Simulation summary

crystal, case, method, remark, point-charge polarization with formal ionic charges [μC cm⁻²]
C-substituted perovskite BaZrO3 (1 C on Zr sites per 8 formula units), "stress-free, space group Cm, pseudocubic axes a ≤ b ≤ c", DFT (LDA), "not checked against measurements; the cell is polar, so this may be a frozen ferroelectric's response; includes local shifts around the defects", 25.9